Cs2Pd2PtSe4 in Fmmm | rev-vdW-DF2 | ΔE_mix vs. Fmmm Cs₂Pd₃Se₄ and Fmmm Cs₂Pt₃Se₄: -3.875 meV/atom
Ga₂NP in P3m1, (112̄0)-oriented surface, film 5.3 angstroms in thickness | optB88-vdW | calculated smallest direct gap: 1.107 eV